DFT results

r2SCAN+D3(BJ)+SOC gives neutral Kr at an interstitial site (Kr(i)) in Hf6NS (space group P-31c) (pure-element reservoirs, 32-atom supercell) (remark: doubtful: it includes the strain energy of another functional's geometry) a formation energy of 6.2 eV.
PET-OMAD-S (machine-learned potential) gives a neutral Rh vacancy (V(Rh)) in Mg2ZrRh (space group F-43m) (pure-element reservoirs, 32-atom supercell) a formation energy of 3.1 eV.
rev-vdW-DF2 gives a neutral Pt vacancy (V(Pt)) (site 3 of 4) in Pt2GeSi (space group Pmc2_1) (pure-element reservoirs, 32-atom supercell) (remark: doubtful: it includes the strain energy of another functional's geometry) a formation energy of 1.2 eV.
DFT (r2SCAN) predicts that the neutral Cs self-interstitial (Cs(i)) in Cs2SnCl6 (space group P-3m1) (pure-element reservoirs, 27-atom supercell) has a formation energy of -0.6 eV.